First-principles data

With PET-OMat-S (machine-learned potential), we obtain for Ga5AlN5As (P3) a formation energy of -0.48 eV/atom.